Calculated properties

Task: estimate the r2SCAN+rVV10 result for a neutral N atom on Si's site in clean Si(001)-2×1, with its top two layers of Ge (2.36 nm² cell) (remark: includes a rearrangement of the surface; the dopant has lost some of that site's bonds).
Answer: mean host–N bond length for substitutional N in the third atomic layer between the dimer rows 1.87 Å